Computed values

According to VASP (PBE, k-mesh), 3C-SiC:VV⁰ [cap: Sn, strain (%): (+1, 0, 0)] has a 0–0 transition energy of 0.9218 eV, a 1/Γ_rad of 151 ns and a permanent dipole moment change Δμz of -1.24 D.
At the DFT code (PBE) level, the [VV]⁰ point defect in the 3C polytype of SiC at (+2, +2, −0.5) percent strain shows a 0–0 transition energy of 1.235 eV, an electron–phonon coupling strength (Huang–Rhys factor S) of 0.837 and a permanent dipole moment change Δμz of -3.19 D.
According to ΔSCF with r²SCAN (spin-purified singlet), hBN with C on B(-1,-1) B(0,0) B(1,1) N(-1,-1) N(-2,-2) N(0,0) and O on N(-1,0) and Be on B(1,0) at (+0.5, +0.5)% strain has a 0–0 transition energy of 2.638 eV.
At the DFT code (r²SCAN) level, the NV⁻ defect in diamond strained by (−0.8, −0.8, −0.4)% shows a 0–0 transition energy of 2.099 eV, an electron–phonon coupling strength (Huang–Rhys factor S) of 2.68, a 1/Γ_rad of 21.1 ns and a permanent dipole moment change Δμz of 2.69 D.